First-principles data

We ran HSE06 on Si on Hf's site next to Si on Hf's site in monoclinic HfO2 (P21/c) (net spin 0 μB at charge 0 and 1 μB at charge -1) (remark: one charge is never the lowest (negative U)) and found that its mass-weighted displacement ΔQ between the charge states (0/-1) is 6.41 amu^½ Å and its largest displacement of an atom between the charge states (0/-1) is 0.78 Å.